1. CuAl2 (I4/mcm, no. 140), vacancy-mediated migration of rhenium, on Al's site, paired with a vacancy of Al: RPBE on r²SCAN geometries (remark: not checked against measurements; activation energies built on it missed their lab check) activation energy for migration within the (110) plane 1.14 eV, upper-bound activation energy for migration in three dimensions 1.19 eV, maximum saddle-point energy of the dopant-moving jumps, with the lowest dopant–vacancy pair as zero 1.14 eV